Computed values

* Ti2TaAuHgC2 (space group P2/m), (001) surface: r2SCAN (remark: on (001), O next to Hg, H to Au) r2SCAN H₂O(g) dissociative chemisorption barrier 1.08 eV, r2SCAN activation energy for dissociation of adsorbed H₂O 1.37 eV, H₂O dissociation TS energy (r2SCAN) 1.08 eV, r2SCAN dissociative adsorption energy of H₂O (adjacent fragments) 0.37 eV
* TiMoTe (space group I4/mmm), (001) surface: r2SCAN (remark: on (001), next to Ti) r2SCAN H₂O(g) dissociative chemisorption barrier 0.43 eV, r2SCAN activation energy for dissociation of adsorbed H₂O 1.19 eV, H₂O dissociation TS energy (r2SCAN) 0.43 eV, r2SCAN dissociative adsorption energy of H₂O (adjacent fragments) -0.46 eV
* WNi5Cu3 (space group Pmm2), (001) surface: r2SCAN (remark: on the NiCu2 side of (001), next to Cu and Ni) r2SCAN H₂O(g) dissociative chemisorption barrier 0.11 eV, r2SCAN activation energy for dissociation of adsorbed H₂O 0.68 eV, H₂O dissociation TS energy (r2SCAN) 0.11 eV, r2SCAN dissociative adsorption energy of H₂O (adjacent fragments) -0.99 eV
* Au₂Ir₂RhZr (space group No. 12), (001) surface plane: r2SCAN (remark: on (001), next to Au) r2SCAN H₂O(g) dissociative chemisorption barrier 1.74 eV, r2SCAN activation energy for dissociation of adsorbed H₂O 1.99 eV, H₂O dissociation TS energy (r2SCAN) 1.74 eV, r2SCAN dissociative adsorption energy of H₂O (adjacent fragments) 1.60 eV